Calculated properties

HISS predicts that O-deficient site (V_O) with added H close to the a-HfO₂/a-In₂O₃ interface (0.0 Å deep in a-HfO₂, measured from interface 1) (remark: one site in one model; one charge is only metastable; the glass itself may hold the carrier; the passivant doesn't stay bonded at the defect; includes a wider rearrangement of the stack; its depth differs with its charge; the same calculation in HSE06 missed its lab check) has a defect level (+3/+1) above E_V of a-In₂O₃ of 3.61 eV.